First-principles data

LiZrNO (space group Pmmn, No. 59) by DFT-PBEsol => electron effective mass 0.67 m_e
calcium metaborate (space group Cccm, No. 66) by DFT-PBEsol => formation energy -2.7 eV/atom [experiment: CaB2O4 (Pbcn): formation enthalpy = -2030.9 kJ/mol (single crystal, 298 K)]
La3Au2 (space group I4/mmm) by DFT-r2SCAN => density of states within about 0.2 eV of the Fermi level 0.901 states/eV per atom
TeSe2 (space group C2, No. 5) by r2SCAN+D3(BJ) => shear modulus (Hill average) 12.76 GPa, Young's modulus (Hill average) 31.66 GPa, Poisson's ratio (Hill average) 0.240
GaAlO3 (space group Cmcm, No. 63) by DFT-PBEsol => lattice constant a 2.717 Å, lattice constant b 9.155 Å, lattice constant c 7.071 Å, density 5.464 g/cm³, mean distance to the nearest neighbour 1.928 Å
PtAl4Ge (space group P4/mmm) by DFT-r2SCAN => volume 18 Å³/atom
MgSnZn2O4 (space group Imm2, No. 44) by mBEEF (remark: doubtful: it includes the strain energy of another functional's geometry) => formation energy -1.6 eV/atom
FeCdGa5 (space group Ama2, No. 40) by DFT-PBEsol => lattice constant a 8.676 Å, lattice constant b 6.685 Å, lattice constant c 7.640 Å, density 7.748 g/cm³, mean distance to the nearest neighbour 2.517 Å